{"compound": "cubic zinc sulfide (100) deposited on gallium phosphide (100), lattice match 2", "method": "r²SCAN+rVV10 with dielectric-dependent hybrid r²SCAN band edges", "valence offset (film less substrate) [eV]": -0.92, "measured": "the interface of ZnS with GaP: valence band offset = 0.83 eV (GaP's edge is the higher)"}
{"compound": "SrN6(011) deposited on indium phosphide (110)", "method": "r²SCAN+rVV10 with HSE06 band edges", "valence offset (film less substrate) [eV]": -2.10, "conduction offset (film less substrate) [eV]": 1.43}
{"compound": "barium metaplumbate (121) deposited on t-ZrO2(100)", "method": "r²SCAN+rVV10 with HSE06 band edges", "valence offset (film less substrate) [eV]": 0.35, "conduction offset (film less substrate) [eV]": -4.82}
{"compound": "aluminum arsenide (110) deposited on AlInAs2(100) [zincblende (110)], lattice match 3", "method": "r²SCAN+rVV10", "remark": "this method missed its lab check", "valence offset (film less substrate) [eV]": -0.43, "conduction offset (film less substrate) [eV]": 0.11}
{"compound": "silver bromide (100) deposited on BaHfN2(001)", "method": "r²SCAN+rVV10 with HSE06 band edges", "valence offset (film less substrate) [eV]": 0.65, "conduction offset (film less substrate) [eV]": 0.45}
{"compound": "Y2MoO6(010) deposited on beryllium oxide (10-10)", "method": "r²SCAN+rVV10 with HSE06 band edges", "valence offset (film less substrate) [eV]": 0.07, "conduction offset (film less substrate) [eV]": -6.20}
{"compound": "R-3m BaNiF6(11-20) on R3m InSe(0001)", "method": "r²SCAN+rVV10 with HSE06 band edges", "valence offset (film less substrate) [eV]": -3.57, "conduction offset (film less substrate) [eV]": -0.72}
{"compound": "barium orthotitanate (10-1) deposited on polar orthorhombic zirconia(110)", "method": "r²SCAN+rVV10 with HSE06 band edges", "valence offset (film less substrate) [eV]": 0.21, "conduction offset (film less substrate) [eV]": 0.47}
{"compound": "AlInAs2(100) [zincblende (110)] deposited on bismuth stannate (110)", "method": "r²SCAN+rVV10 with HSE06 band edges", "valence offset (film less substrate) [eV]": 1.62}
{"compound": "barium orthostannate (001) deposited on indium arsenide (110)", "method": "r²SCAN+rVV10 with HSE06 band edges", "valence offset (film less substrate) [eV]": -2.17, "conduction offset (film less substrate) [eV]": 1.96}
{"compound": "germanium(111) deposited on thorium(IV) nitride (0001)", "method": "r²SCAN+rVV10 with HSE06 band edges", "valence offset (film less substrate) [eV]": 0.89, "conduction offset (film less substrate) [eV]": -0.67}
{"compound": "indium arsenide (110) deposited on calcium pyrotantalate (110)", "method": "r²SCAN+rVV10 with HSE06 band edges", "valence offset (film less substrate) [eV]": 2.35, "conduction offset (film less substrate) [eV]": -1.07}